Computed values

An In atom occupying a Ti lattice site (In_Ti) in O6SnTi2 [No. 162] (1 in every 6 substituted) was studied in MS1, where its net spin moment of the cell equals 1 μB and its largest spin moment on one atom equals 0.078 μB.

Na substituting for Si in orthorhombic BeSiN2 [Pna21] (1 in 8) was studied in r2SCAN, where its net spin moment of the cell equals 3 μB and its largest spin moment on one atom equals 0.524 μB.

Neutral Se on the Nb site (Se_Nb) in Na3NbS2Se2 [No. 42] (32 atoms per supercell) was studied in r2SCAN, where its net spin moment of the cell equals 1 μB and its largest spin moment on one atom equals 0.285 μB.

Mn substituting for Ge in ZrGeO4 [I41/a] (25% Mn) was studied in r2SCAN+rVV10, where its net spin moment of the cell equals 3 μB and its largest spin moment on one atom equals 2.518 μB.